When TiNb3C2N2 (P3m1) is calculated with PBE, the density of states within about 0.4 eV of the Fermi level is 0.530 states/eV per atom.
When VN (vanadium mononitride) (P6$_{3}$/mmc, no. 194) (pressurized to 9 GPa) is calculated with PBE (remark: doubtful), the mean Fermi velocity is 2.434 10⁵ m/s.
When Cs$_{2}$Cd$_{2}$Cl$_{3}$I$_{3}$ (P$\bar{4}$m2, no. 115) is calculated with PBEsol, the volume is 35.0 Å³ per atom.
When TiMoCoAl (Pmmm, no. 47) ((010) biaxial strain, ε = +3%) is calculated with EAM (force field) (remark: doubtful: it relaxed to a cell whose proportions differ from the given one's by over 8%; without LO-TO splitting), the highest zone-center phonon is 295 cm⁻¹.
When InGaPAs (Cm) (+1.5% biaxial strain in the (001) plane) is calculated with PBE, the lattice constant a is 13.93 Å, the lattice constant b is 4.189 Å, the lattice constant c is 7.104 Å, the density is 4.735 g/cm³, the mean distance to the nearest neighbour is 2.484 Å and the shortest distance from In to its first shell of neighbours is 2.580 Å.
When CdCl2 (R-3m) (+3% biaxial strain in the (0001) plane) is calculated with GLLB-SC (remark: doubtful), the hole mass (harmonic mean over directions) is 1.585 m_e.
When Hg$_{6}$S$_{2}$Se$_{3}$Te (P3m1, no. 156) is calculated with LDA (remark: without LO-TO splitting), the highest zone-center phonon is 260 cm⁻¹.
When NiAs-type MnSb (P63/mmc) (+2% biaxial strain in the (0001) plane, other dimensions held) is calculated with PBE, the mean distance to the nearest neighbour is 2.787 Å, the shortest distance from Mn to its first shell of neighbours is 2.787 Å and the longest distance from Mn to its first shell of neighbours is 2.800 Å.